Computed values

Ag₃Sn (space group Pm-3m)
functional: r2SCAN meta-GGA
electronic DOS at the Fermi energy: 0.29 per eV per atom

TiCuGe (space group Pnma)
functional: r2SCAN meta-GGA
remark: metallic, and in good metals electrons carry most of the heat
electronic thermal conductivity from the Wiedemann–Franz law at 300 K: 13 W/(m K)
Pugh ratio (K/G): 2.29
longitudinal wave velocity: 5.75 km/s
shear wave velocity: 3.02 km/s
Debye sound velocity vD: 3.38 km/s
Debye temperature: 414 K
minimum lattice contribution to the thermal conductivity: 1.1 W/(m K)

Zr2Si2TeS (space group P4mm)
functional: r2SCAN meta-GGA
incompressibility: 73 GPa

Y₁₂Fe₆Al (space group Im-3)
functional: r2SCAN meta-GGA
remark: metallic, and in good metals electrons carry most of the heat
Pugh ratio (K/G): 1.90
longitudinal wave velocity: 4.28 km/s
shear wave velocity: 2.38 km/s
Debye sound velocity vD: 2.65 km/s
Debye temperature: 270 K
minimum lattice contribution to the thermal conductivity: 0.59 W/(m K)

CrMn₂ (space group P6₃/mmc)
functional: r2SCAN meta-GGA
electric field gradient Vzz at Cr: 0.75 ×10²¹ V/m²
Cr-site field-gradient asymmetry parameter: 0.84
magnitude of e²qQ/h at the Cr site: 2.72 MHz
position of the highest-frequency peak in the chromium NQR spectrum: 1.51 MHz

Sc₂Pt₂In₃Ga (space group Cm)
functional: r2SCAN meta-GGA
reflectance at a wavelength of 450 nm: 51 %
reflectance at a wavelength of 550 nm: 51 %
reflectance at a wavelength of 633 nm: 54 %
reflectance at a wavelength of 650 nm: 55 %

D019 Co₃Pt
functional: r2SCAN meta-GGA
average interband ε₂ between 800 and 2500 nm: 38

C2H6Br2S (space group P21/c)
functional: r2SCAN+rVV10 shifted to the HSE06 gap
direct-transition absorption onset at α = 1 × 10⁴ cm⁻¹: 3.53 eV
calculated energy difference ΔE (absorption onset minus band gap): 0.01 eV
direct-transition absorption onset at α = 10 × 10⁴ cm⁻¹: 3.63 eV
direct optical absorption coefficient α at λ = 589 nm: 0.00 per μm
ideal solar cell efficiency η (thickness L = 0.5 μm, direct absorption): 1.1 %

BaPd₄Ga₆ (space group P-6m2)
functional: r2SCAN meta-GGA
bare intraband plasma frequency ħω_p: 5.01 eV
smallest principal Drude plasma energy ħω_p: 4.00 eV
position of the lowest plasmon resonance: 12.66 eV
plasmonic figure of merit −ε′/ε″ at 633 nm: 0.88
solar absorptivity of the opaque material: 30 %
daylight transmittance of a 10 nm film: 30 %

VCoIr2 (space group P4/mmm)
functional: r2SCAN meta-GGA
d(log moment)/d(log volume): 4.28
bulk modulus B: 277 GPa

LiCl (space group P63mc)
functional: r2SCAN meta-GGA
energy offset between the first and second valence bands: 0.00 eV

BaAsSe₂ (space group C2)
functional: r2SCAN+rVV10
band center ε_4p − E_VBM of occupied Se states: -1.93 eV

SrPbSiO4 (space group P212121)
functional: r2SCAN meta-GGA
average Bader volume per Sr atom: 16.2 Å³
average Bader volume per Pb atom: 22.7 Å³
average Bader volume per Si atom: 2.8 Å³
average Bader volume per O atom: 15.2 Å³

Ba₆SeS₃Br₂ (space group C2/m)
functional: r2SCAN+rVV10
real dielectric function ε1(633 nm): 1.3
imaginary part of the dielectric function at 633 nm: 0.32

Zr₄InGe₇ (space group I-4m2)
functional: r2SCAN meta-GGA
formation energy from the elements: -0.6 eV/atom

AgBi2S4 (space group Fd-3m)
functional: r2SCAN+rVV10
reflectance at a wavelength of 450 nm: 37 %
reflectance at a wavelength of 550 nm: 33 %
reflectance at a wavelength of 633 nm: 31 %
reflectance at a wavelength of 650 nm: 30 %

SrAgIn2 (space group Cmcm)
functional: r2SCAN meta-GGA
interband imaginary permittivity ε″ at 0.5 eV: 47
interband imaginary permittivity ε″ at 0.75 eV: 46
interband imaginary permittivity ε″ at 1 eV: 41
interband imaginary permittivity ε″ at 1.25 eV: 29
interband imaginary permittivity ε″ at 1.5 eV: 24
interband imaginary permittivity ε″ at 2 eV: 21

CsPOS₂ (space group Immm)
functional: r2SCAN+rVV10
electron mass parallel to the a-axis: 0.61 m0
effective mass of electrons along the crystallographic b axis: 1.1 m0
conduction-band effective mass along c: 3.0 m0

CaPdZn₄ (space group F-43m)
functional: r2SCAN meta-GGA
real dielectric function ε1(633 nm): -8.7
imaginary part of the dielectric function at 633 nm: 38

Mg₈PdSn₂ (space group Immm), tin-119 Mössbauer spectra
functional: r2SCAN meta-GGA
Sn isomer shift δ (vs. CaSnO₃ or SnO₂): 1.99 mm/s
nuclear quadrupole splitting of Sn: -0.16 mm/s
electric field gradient Vzz at Sn: 1.75 ×10²¹ V/m²
Sn-site field-gradient asymmetry parameter: 0.88

PbCH5SBr3 (space group Pm)
functional: r2SCAN meta-GGA
first-neighbor distance r(C–H): 1.09 Å
first-neighbor distance r(H–S): 1.37 Å
first-neighbor distance r(H–Br): 2.44 Å
first-neighbor distance r(Pb–Br): 2.90 Å

BaSrBiSbO₆ (space group R3)
functional: r2SCAN meta-GGA
average electron effective mass: 0.43 m0

Rb₃NaAu₂P₂ (space group Pm)
functional: r2SCAN+rVV10
calculated energy gap: 1.0 eV

MnSnF₄ (space group C2)
functional: r2SCAN+U+rVV10
first-neighbor distance r(Mn–F): 2.06 Å
first-neighbor distance r(Sn–F): 2.09 Å